Crystal  Case  Functional  Remark  Result
fragmentation of adsorbed CHCN into CH and CN adspecies on Si-terminated NiSi2(111)  -  RPBE//rev-vdW-DF2  -  activation barrier from the adsorbed reactant 1.80 eV
cyclo[CH(SiH)CHCHCHCH](ads) → Cp(ads) + SiH(ads) on the mixed Ru/Si-terminated (110) surface of CsCl-structured RuSi  -  r2SCAN+rVV10//rev-vdW-DF2  the same calculation in rev-vdW-DF2 missed its lab check; the saddle has no imaginary mode on a rigid slab  activation barrier from the adsorbed reactant 0.72 eV
reaction AlCpI* → Al(Cp)* + I* on Al-terminated γ-TiAl(110)  -  r2SCAN+rVV10//rev-vdW-DF2  the same calculation in rev-vdW-DF2 missed its lab check; the slab's lower magnetic state isn't used  activation barrier from the adsorbed reactant 0.09 eV
the reaction CHOH* → COH* + H* on Cu(111)  -  RPBE//rev-vdW-DF2  -  activation barrier from the adsorbed reactant 0.84 eV
the reaction MoF2* → MoF* + F* on Mo(110) precovered with 6.2 I per nm²  1.12 nm² cell  r2SCAN+rVV10//rev-vdW-DF2  the same calculation in rev-vdW-DF2 missed its lab check on clean surfaces' barriers; the saddle has no imaginary mode on a rigid slab  activation barrier from the adsorbed reactant 0.48 eV; reverse activation barrier from the separately adsorbed products 0.62 eV; energy of the transition state less that on the clean surface, both relative to the gas 0.94 eV
reaction Hf(HN(CH3)2)(N(CH3)2)(NH)* → Hf(N(CH3)2)(NH)* + HN(CH3)2* on Hf/N-terminated HfN(100)  -  RPBE//rev-vdW-DF2  the program warned about an electronic state  activation barrier from the adsorbed reactant 0.77 eV
the reaction Rh(acac)3* → Rh(acac)2* + acac* on Rh(111) precovered with 2.5 CH3 per nm²  1.57 nm² cell, acac: acetylacetonate  optB88-vdW//rev-vdW-DF2  the same calculation in rev-vdW-DF2 missed its lab check on clean surfaces' barriers; the layer rearranges into a higher form than its reference, and a lower one may exist; the search may have missed a lower arrangement of the layer; DFT didn't follow the whole path; the saddle is mainly another motion than the bond's breaking  activation barrier from the adsorbed reactant 1.06 eV
reaction Ru(Me-amd)(CO)* → Ru(Me-amd)* + CO* on Ru(10-11)  Me-amd: N,N'-dimethylacetamidinate  rev-vdW-DF2  this method missed its lab check; close to its periodic image, so may depend on the cell's size  activation barrier from the adsorbed reactant 0.50 eV
the reaction CF3C(O)2CHC(CF3)O* → hfac* + O* on Ir(111)  hfac: hexafluoroacetylacetonate  rev-vdW-DF2  this method missed its lab check  activation barrier from the adsorbed reactant 0.67 eV
reaction Co(iPr-amd)2* → Co(iPr-amd)* + iPr-amd* on Co/Si-terminated CoSi(100)  iPr-amd: N,N'-diisopropylacetamidinate  rev-vdW-DF2  this method missed its lab check; close to its periodic image, so may depend on the cell's size; the barrier may be far too high, as the path may not begin at the reactant's lowest pose; only an estimate, as no saddle converged  activation barrier from the adsorbed reactant 1.44 eV
BHF* dissociation to BF* + H* at the (111) surface of platinum  -  rev-vdW-DF2  this method missed its lab check; the saddle is mainly another motion than the bond's breaking  activation barrier from the adsorbed reactant 0.05 eV
CH3C(O)N* dissociation to CH3CO* + N* at the (0001) surface of cobalt  -  rev-vdW-DF2  this method missed its lab check  activation barrier from the adsorbed reactant 0.77 eV